{"formula": "thermal ALD of Co on Co(0001) from Co(tmeda)Cl2, then O2, then NH3", "case": "doses: 10 Pa for 2 s then 100 Pa for 10 s then 100 Pa for 10 s, with 5 s purges, tmeda: tetramethylethylenediamine", "xc": "a mean-field microkinetic model on r2SCAN+rVV10//rev-vdW-DF2 (worse than guessing on published processes)", "remark": "this model missed its lab check; depends on steps whose barriers are unknown; the model has no sink for the precursor's carbon, so any that stays limits growth; no sign that the precursor is stable", "upper bound of the ALD temperature window, 50–400 °C scan [°C]": 400}